Crystal  System  Functional  Remark  Result
amorphous InGaZnO4 quenched at 3 K/ps  O atom (neighbours Ga at 1.84 Å (which has 4 O), Zn at 2.02 Å (4 O), In at 2.18 Å (5 O), Zn at 2.20 Å (5 O)), quenched sample no. 5, free of defects, convolved with a 1 eV broadening function, energies calibrated on the observed peak of ZnO  r2SCAN with a full core hole  such values missed their lab check; a learned potential made the glass  O K-edge onset energy (σ = 0.25 Mb) 531.97 eV; centroid energy of the O K-edge absorption spectrum between 528 and 548 eV 538.41 eV; position of the 1st of 2 absorption peaks at the O K edge 535.7 eV; energy of the 2nd of 2 peaks in the O K-edge XANES 540.2 eV
amorphous In-Ga-Zn oxide (In:Ga:Zn = 2:3:1)  O atom (neighbours Ga at 1.83 Å (which has 4 O), Ga at 1.84 Å (4 O), Zn at 2.35 Å (5 O), In at 2.37 Å (6 O)), defect-free, quenched sample 1, 1 eV broadening, energy scale calibrated to ZnO's measured peak  r2SCAN with a full core hole  such values missed their lab check; a learned potential made the glass  O K-edge onset energy (σ = 0.25 Mb) 532.66 eV; centroid energy of the O K-edge absorption spectrum between 528 and 548 eV 538.50 eV; position of the 1st of 3 absorption peaks at the O K edge 534.8 eV; energy of the 2nd of 3 peaks in the O K-edge XANES 538.0 eV; photon energy at the 3rd of 3 O K-edge absorption maxima 540.4 eV